Calculated properties

near-interface oxygen vacancy in a-Hf0.5Zr0.5O2/a-SiO2, 2.7 Å into the amorphous Hf0.5Zr0.5O2 from interface 1, at a site bonded to 2 Hf + 1 Zr | hybrid DFT (HSE06) (remark: one site in one model; the glass itself may hold the carrier; includes a wider rearrangement of the stack; not converged with the cell's size; a lower structure may be missing; this method missed its lab check) | thermodynamic charge-state transition energy (+2/0) measured from the valence band top of amorphous Hf0.5Zr0.5O2 4.53 eV | conduction band minimum of amorphous Hf0.5Zr0.5O2 minus the (+2/0) charge transition level 0.78 eV | thermodynamic charge-state transition energy (+2/0) measured from the valence band top of amorphous SiO2 5.26 eV | conduction band minimum of amorphous SiO2 minus the (+2/0) charge transition level 2.21 eV